DFT results

At the r2SCAN meta-GGA level, interstitial N in Ca2Sc3RuSn2 [P4/mmm] shows a binding energy of one added N atom of 4.31 eV, a volume that one added N atom takes up of -2.2 Å³ and a change of the cell's net moment with one N atom added of 0.99 μB.

At the HSEsol level, CdGa₁₅As₁₅Po [Cm] shows an energy of formation of -0.39 eV per atom.

At the r2SCAN meta-GGA level, the Mo₃S₃I(101̄1) surface [R3̄] shows an adsorption energy of whole H2O in r2SCAN of -0.88 eV.

According to r2SCAN meta-GGA, TlPb₃HfNb₃O₁₃ [R3] has a net moment of 0.00 μB per atom.

According to r2SCAN meta-GGA, CaIn₂As₂ [R3̄m] has a net moment of 0.00 μB per atom.

At the HSE06 with spin-orbit coupling where it matters, at 300 K level, rock-salt MgSe [Fm-3m] (carriers: both) shows a density-of-states mass of the electrons in HSE06 of 0.62 mₑ and a density-of-states mass of the holes in HSE06 of 1.48 mₑ.

At the r2SCAN meta-GGA level, Mn₂TiN₃ [P3̄m1] shows a largest atomic moment of 3.47 μB, a magnetisation of 0.00 T, a size of the spin polarisation at Fermi level of 0.00 % and a lead of parallel spins over the best other order of -33 meV per magnetic atom.

According to HSE06 hybrid DFT, RbTaO₃ [R3m] has a calculated band gap of 4.01 eV.